{"formula": "a-Al₂O₃ slab with 7.2 surface OH per nm²", "case": "reaction C4H12NSi* + H2 → C4H13NSi + H* at a full inhibitor layer of bis(dimethylamino)dimethylsilane (bound by SiMe2(NMe2)2 + H* → SiC4H12N* + C2H7N; 1.8 per nm²), 1.11 nm² supercell, gas pressure 10 Pa", "xc": "transition-state theory on optB88-vdW//r2SCAN+rVV10", "remark": "r2SCAN+rVV10 missed its lab check on layers' densities and losses; one patch of a glass that a learned potential made; the slab has a lower form; with estimated vibrations", "log10 of the forward rate constant from the adsorbed state (s⁻¹) at 250 °C": -11.8}
{"formula": "a-TiO₂ slab with 4.1 surface OH per nm²", "case": "reaction O-[C4H12NSi]* + Hf(NMe2)4 → O-Hf(NMe2)3* + [C4H12NSi]NMe2* (Hf(NMe2)4 = tetrakis(dimethylamido)hafnium) at a full inhibitor layer of bis(dimethylamino)dimethylsilane (bound by SiMe2(NMe2)2 + H* → SiC4H12N* + C2H7N; 2.0 per nm²), less one molecule per cell,, 1.46 nm² supercell, gas pressure 10 Pa", "xc": "transition-state theory on rev-vdW-DF2//r2SCAN+rVV10", "remark": "not checked against measurements; from a constrained structure, not a true saddle; one patch of a glass that a learned potential made; the true top may be higher; with estimated vibrations", "log10 of the forward rate constant from the adsorbed state (s⁻¹) at 250 °C": -3.7}
{"formula": "H-terminated Si(100)-(2×1), one H per surface dimer atom", "case": "reaction hexyne → C6H10* (in which the surface's Si-Si bond parts; hexyne = 3-hexyne), 1.18 nm² supercell, gas pressure 10 Pa", "xc": "transition-state theory on ωB97M-V//r2SCAN+rVV10", "remark": "r2SCAN+rVV10 missed its lab check on sticking probabilities; with estimated vibrations", "log10 of the forward rate constant from the adsorbed state (s⁻¹) at 250 °C": -9.1}
{"formula": "amorphous Si₃N₄ film surface with NH₂ and NH site densities of 4.3 and 4.3 nm⁻², respectively", "case": "reaction Hf(NMe2)4 → HfC8H24N4* (in which the surface's N-Si bond parts; Hf(NMe2)4 = tetrakis(dimethylamido)hafnium), 1.16 nm² supercell, gas pressure 10 Pa", "xc": "transition-state theory on ωB97M-V//r2SCAN+rVV10", "remark": "r2SCAN+rVV10 missed its lab check on sticking probabilities; its edge-sharing tetrahedra may be unusually reactive; one patch of a glass that a learned potential made; the adsorbed molecule has a nearly broken bond; the slab has a lower form; with estimated vibrations", "log10 of the forward rate constant from the adsorbed state (s⁻¹) at 250 °C": 0.1}
{"formula": "bare Ru(0001) slab", "case": "reaction Al(iBu)3 → C12H26Al* + H* (by C-H scission; Al(iBu)3 = triisobutylaluminium), 1.57 nm² supercell, gas pressure 10 Pa", "xc": "transition-state theory on rev-vdW-DF2//r2SCAN+rVV10", "remark": "this method missed its lab check on sticking probabilities; a lower path may exist; with estimated vibrations", "log10 of the forward rate constant from the adsorbed state (s⁻¹) at 250 °C": 10.1}
{"formula": "a-SiO₂ slab with 4.1 surface OH per nm²", "case": "reaction O-[C4H12NSi]* + Hf(NMe2)4 → O-Hf(NMe2)3* + [C4H12NSi]NMe2 (Hf(NMe2)4 = tetrakis(dimethylamido)hafnium) at a full inhibitor layer of bis(dimethylamino)dimethylsilane (bound by SiMe2(NMe2)2 + H* → SiC4H12N* + C2H7N; 2.1 per nm²), less one molecule per cell,, 1.45 nm² supercell, gas pressure 10 Pa", "xc": "transition-state theory on rev-vdW-DF2//r2SCAN+rVV10", "remark": "not checked against measurements; one patch of a glass that a learned potential made; the reference layer relaxed to a lower form; the slab has a lower form; with estimated vibrations", "log10 of the forward rate constant from the adsorbed state (s⁻¹) at 250 °C": -6.0}
{"formula": "bare W(110) slab", "case": "reaction MoCp2H2 → MoH(C5H5)2* + H* (MoCp2H2 = bis(cyclopentadienyl)dihydridomolybdenum) at a full inhibitor layer of acetic acid (bound by AcOH → C2H3O2* + ½ H2; 7.4 per nm²), less one molecule per cell,, 1.48 nm² supercell, gas pressure 10 Pa", "xc": "transition-state theory on rev-vdW-DF2//r2SCAN+rVV10", "remark": "not checked against measurements; from a constrained structure, not a true saddle; its electronic state is in doubt; the inhibitors move aside, over an unknown barrier; with estimated vibrations", "log10 of the forward rate constant from the adsorbed state (s⁻¹) at 250 °C": -19.4}
{"formula": "bare Cu(111)", "case": "reaction Ru(EtCp)2 → Ru(EtCp)* + EtCp* (Ru(EtCp)2 = bis(ethylcyclopentadienyl)ruthenium) at a full inhibitor layer of aniline (bound by aniline → C6H6N* + ½ H2; 5.4 per nm²), less one molecule per cell,, 1.48 nm² cell, gas at 10 Pa", "xc": "transition-state theory on rev-vdW-DF2//r2SCAN+rVV10", "remark": "not checked against measurements; a surface atom is drawn up, over an unknown barrier; from a constrained structure, not a true saddle; the top may be a constrained point on the way into the layer; with estimated vibrations", "log10 of the forward rate constant from the adsorbed state (s⁻¹) at 250 °C": -37.9}
{"formula": "OH-terminated a-MoO₃ (4.1 OH/nm²) as a model for molybdenum native oxide", "case": "reaction O-H* + MoO2(acac)2 → O-MoO(OH)(acac)2* (MoO2(acac)2 = bis(acetylacetonato)dioxomolybdenum), 1.46 nm² supercell, gas pressure 10 Pa", "xc": "transition-state theory on ωB97M-V//r2SCAN+rVV10", "remark": "r2SCAN+rVV10 missed its lab check on sticking probabilities; an upper limit; from a constrained structure, not a true saddle; one patch of a glass that a learned potential made; with estimated vibrations", "log10 of the forward rate constant from the adsorbed state (s⁻¹) at 250 °C": -0.2}
{"formula": "hydroxylated m-ZrO₂(1̄11) surface (4.5 bridging OH/nm²)", "case": "reaction O-[C4H12NSi]* + MoO2Cl2 → O-MoOCl2(O[C4H12NSi])* at a full inhibitor layer of bis(dimethylamino)dimethylsilane (bound by SiMe2(NMe2)2 + H* → SiC4H12N* + C2H7N; 2.3 per nm²), less one molecule per cell,, 1.33 nm² supercell, gas pressure 10 Pa", "xc": "transition-state theory on HSE06-D3(BJ)//r2SCAN+rVV10", "remark": "not checked against measurements; with estimated vibrations", "log10 of the forward rate constant from the adsorbed state (s⁻¹) at 400 °C": -14.0}
{"formula": "amorphous Si₂N₂O (1.7 NH₂/nm², 3.4 OH/nm², 3.4 NH/nm²)", "case": "reaction O-H* + Si2H6 → O-SiH3* + SiH4, 1.18 nm² supercell, gas pressure 10 Pa", "xc": "transition-state theory on ωB97M-V//r2SCAN+rVV10", "remark": "r2SCAN+rVV10 missed its lab check on sticking probabilities; its edge-sharing tetrahedra may be unusually reactive; one patch of a glass that a learned potential made; the slab has a lower form; with estimated vibrations", "log10 of the forward rate constant from the adsorbed state (s⁻¹) at 250 °C": -4.9}
{"formula": "TiN (100), bare", "case": "reaction Ru(chd)(CO)3 → Ru(chd)(CO)2* + CO* (Ru(chd)(CO)3 = tricarbonyl(1,3-cyclohexadiene)ruthenium) at a full inhibitor layer of butanethiol (bound by BuSH → C4H9S* + ½ H2; 5.6 per nm²), 1.78 nm² supercell, gas pressure 10 Pa", "xc": "transition-state theory on optB88-vdW//r2SCAN+rVV10", "remark": "not checked against measurements; from a constrained structure, not a true saddle; its electronic state is in doubt; the reference layer relaxed to a lower form; with estimated vibrations", "log10 of the forward rate constant from the adsorbed state (s⁻¹) at 250 °C": -54.2}
{"formula": "bare Pt(111) slab", "case": "reaction Ru(PhEt)(Et-chd) → C16H21Ru* + H* (by C-H scission; Ru(PhEt)(Et-chd) = (1-ethyl-1,4-cyclohexadiene)(ethylbenzene)ruthenium), 1.07 nm² supercell, gas pressure 10 Pa", "xc": "transition-state theory on rev-vdW-DF2//r2SCAN+rVV10", "remark": "this method missed its lab check on sticking probabilities; crowded by its periodic images; its electronic state is in doubt; the adsorbed molecule has a nearly broken bond; with estimated vibrations", "log10 of the forward rate constant from the adsorbed state (s⁻¹) at 250 °C": 4.6}
{"formula": "a-Ta₂O₅ slab with 4.7 surface OH per nm²", "case": "reaction O-H* + HfCp2Me2 → O-Hf(C5H5)Me2* + CpH (HfCp2Me2 = bis(cyclopentadienyl)dimethylhafnium), 1.27 nm² supercell, gas pressure 10 Pa", "xc": "transition-state theory on rev-vdW-DF2//r2SCAN+rVV10", "remark": "this method missed its lab check on sticking probabilities; one patch of a glass that a learned potential made; the slab has a lower form; with estimated vibrations", "log10 of the forward rate constant from the adsorbed state (s⁻¹) at 250 °C": 0.2}
{"formula": "bare Mo(110) slab", "case": "reaction Mo(MeCp)(CO)2(NO) → Mo(MeCp)(CO)2(NO)* (between the inhibitors; Mo(MeCp)(CO)2(NO) = dicarbonyl(methylcyclopentadienyl)(nitrosyl)molybdenum) at a full inhibitor layer of (dimethylamino)trimethylsilane (bound by SiMe3(NMe2) → SiC5H14N* + ½ H2; 2.0 per nm²), 1.54 nm² supercell, gas pressure 10 Pa", "xc": "transition-state theory on optB88-vdW//r2SCAN+rVV10", "remark": "not checked against measurements; from a constrained structure, not a true saddle; the inhibitors move aside, over an unknown barrier; the top may be a constrained point on the way into the layer; with estimated vibrations", "log10 of the forward rate constant from the adsorbed state (s⁻¹) at 250 °C": 8.2}
{"formula": "Cu₂O(100) model of the Cu native oxide, with 5.6 bridging OH sites per nm²", "case": "reaction BuPO3H2 → O2P(OH)Bu* + H* (by O-H scission; BuPO3H2 = butylphosphonic acid), 1.43 nm² supercell, gas pressure 10 Pa", "xc": "transition-state theory on optB88-vdW//r2SCAN+rVV10", "remark": "r2SCAN+rVV10 missed its lab check on sticking probabilities; a lower path may exist; with estimated vibrations", "log10 of the forward rate constant from the adsorbed state (s⁻¹) at 250 °C": 7.8}
{"formula": "a-HfO₂ slab with 6.7 surface OH per nm²", "case": "reaction HfCp(OMe)3 → Hf(C5H5)(OMe)2* + OMe* (HfCp(OMe)3 = (cyclopentadienyl)trimethoxohafnium), 1.19 nm² supercell, gas pressure 10 Pa", "xc": "transition-state theory on optB88-vdW//r2SCAN+rVV10", "remark": "r2SCAN+rVV10 missed its lab check on sticking probabilities; a lower path may exist; one patch of a glass that a learned potential made; with estimated vibrations", "log10 of the forward rate constant from the adsorbed state (s⁻¹) at 250 °C": 1.1}